First-principles data

Within RPBE//r²SCAN+rVV10, the reconstructed clean β-Ga₂O₃(010) surface after adsorption of 0.7 HF molecules per nm² (1.37 nm² cell) (remark: a rebuilt layer, which a real surface needn't reach) is found to have a vacuum level shift relative to the unmodified surface, referenced to the electrostatic potential deep in the slab of -0.27 eV.

Within HSE06 on r²SCAN+rVV10 geometries, Hf₀.₂₅Zr₀.₇₅O₂, polar orthorhombic Pca21 structure, O sublattice 3.12% vacant with no charge compensation (stress-free, one quasi-random Zr24Hf8O62 cell, uniform polarization reversal with oxygen crossing the cation planes, through Pbcm) (remark: not checked against measurements) is found to have a transition-state energy for polarization switching, relative to the initial polar state of 156.9 meV per formula unit.

Within PBEsol, pyrite CuS₂ (r2SCAN structure) is found to have a ballistic conductance per unit area across the (001) plane of 0.546 ×10¹⁵ S/m², a ballistic conductance per unit area across the (110) plane of 0.579 ×10¹⁵ S/m² and a ballistic conductance per unit area across the (111) plane of 0.608 ×10¹⁵ S/m².

a two-dimensional GeS monolayer with the SnS-type lattice (at +2% biaxial strain, relaxed from a polar start) was studied in LDA (remark: not checked against measurements), where its E_VBM − E_vac (top side) equals -4.994 eV and its conduction band edge Ec relative to the vacuum level on the upper side equals -3.533 eV.